Calculated properties

Cu (space group Fm-3m), (100) cleavage with F occupying interstitial sites on the fracture plane, 1 F per 4 primitive in-plane unit cells (planar density 3.92 × 10¹⁴ cm⁻²), electrically neutral cell, fracture plane between layers initially 1.79 Å apart | PBEsol on rescaled r2SCAN geometries (remark: not checked against measurements) | change in the rigid work of separation per F atom (from the pure crystal's) -2.57 eV | peak traction (in rigid separation, estimated at r2SCAN's peak opening) 15.1 GPa | relative change in the peak traction (from the pure crystal's, estimated at r2SCAN's peak opening) -39.6 %